Calculated properties

amorphous Al3O3N network, reaction Al-N + NH3 → Al-NH2 + H-N of one molecule with one Al-N bond, in the product, attacked Al[2O, 2N] on a representative 1.92 Å bond, leaving N[4Al] at 100°, 101°, 113° to the bond / r2SCAN+rVV10 (remark: a learned potential made the glass; other bonds change too) / Al–N distance for the scissile bond (attacked to departing atom) 3.14 Å / Al–N distance (attacked atom to the molecule's N) 1.88 Å / distance between the N of the molecule and the transferred H 3.85 Å / interatomic distance between the departing N and the migrating H 1.04 Å